When an oxygen–oxygen defect pair (O_i–O_i) in β-gallia (charge +2, at a 3-fold site of O, C1 symmetry, local vibrational mode: the 2nd highest of 2, shared by the defect's O and O) is calculated with r2SCAN, the proportion of the vibrational mode's kinetic energy carried by one atom of the defect's oxygen pair is 0.29, the fractional contribution to the mode kinetic energy from the greater contributor of 2 oxygen atoms 1.41 Å from the defect's oxygen is 0.27, the proportion of the vibrational mode's kinetic energy carried by the other atom of the defect's O pair is 0.23 and the fractional contribution to the mode kinetic energy from the lesser contributor of 2 oxygen atoms 1.41 Å from the defect's oxygen is 0.20.
We ran CCSD(T)//ωB97X-D3(BJ) on dissociative electron capture by gaseous GeHBr2 to give GeBr2⁻ and atomic hydrogen (remark: not checked against measurements) and found that its reaction threshold energy from thermochemistry at 0 K is -0.28 eV.
When CHNCH* dissociation to CHNC* + H* at the (111) surface of iridium is calculated with r2SCAN+rVV10//rev-vdW-DF2 (remark: not checked against measurements), the energy of reaction with all species adsorbed separately is -0.03 eV.
We ran LDA on ZrO2:Er (6.25 cat%) in the monoclinic P21/c phase with compensating V_O on 1.56% of sites (epitaxial constraint: polar phase (001), biaxial strain -2%, orientation of lowest energy for this phase, 1 SQS, Zr30Er2O63) (remark: not checked against measurements) and found that its mean static dielectric constant at fixed strain is 18.2, its zero-frequency out-of-plane permittivity, strain-clamped, with the long axis along the film normal and an in-plane twofold axis is 15.7, its mean optical dielectric constant is 5.23, its lowest principal static dielectric constant at constant strain is 15.6, its intermediate principal component of the static permittivity tensor (clamped) is 18.9 and its highest principal static relative permittivity at constant strain is 20.0.
We ran HSE06 on r2SCAN+rVV10 geometries on a one-monolayer-thick NbOI2 nanosheet adopting the NbOI2 structure type (nonpolar phase at the polar phase's lattice constants, under +2% biaxial strain) (remark: not checked against measurements) and found that its E_tot − E_tot(polar) is 224.64 meV per 8-atom cell.
We ran transition-state theory on rev-vdW-DF2//r2SCAN+rVV10 on the reaction [C2F3O2]* + Mo(CO)6 → [C2F3O2]Mo(CO)5* + CO at a full inhibitor layer of CF3COOH (bound by CF3COOH + OH* → C2O2F3* + H2O; 3.6 per nm²), less one molecule per cell, on amorphous Al2O3 with 7.2 OH/nm² (lateral cell area 1.11 nm², under 10 Pa of gas) (remark: not checked against measurements; one patch of a glass that a learned potential made; the slab has a lower form; with estimated vibrations) and found that its log10 of net reaction events per site per second at 150 °C, disregarding competing reactions is -9.5, its log10 of net reaction events per site per second at 250 °C, disregarding competing reactions is -7.7 and its log10 of net reaction events per site per second at 350 °C, disregarding competing reactions is -6.4.
When a Zn atom (bonded to 5 O; to 4 O without the defect; 2.46 Å from the defect) at interstitial H (charge -1; as a hydroxyl; nearest metals Ga at 2.3 Å, Zn at 2.5 Å, Zn at 2.5 Å, Zn at 2.5 Å and Ga at 2.6 Å) in amorphous mixed oxide of indium, gallium and zinc in the atomic proportions 4:2:3 is calculated with r2SCAN (remark: such values missed their lab check; a learned potential made the glass; it may ionize in a larger cell; metals trap two of the electrons, and in HSE06 such forms are almost never as stable as charge +1), the ⁶⁷Zn quadrupolar coupling constant C_Q is -14.3 MHz and the asymmetry parameter of the nuclear quadrupole interaction is 0.84.
We ran rev-vdW-DF2 on an isolated Ru atom on TiN(111) precovered with 1 ML of NH at the next-layer N positions (remark: the same calculation in r2SCAN+rVV10 missed its lab check on barriers; the adatom is metastable, as it's lower once it enters or rearranges the surface; it may sink or react before it hops; it has partly or wholly broken a bond of the surface; an idealized termination) and found that its adatom migration barrier for hopping in the most favourable direction is 1.525 eV.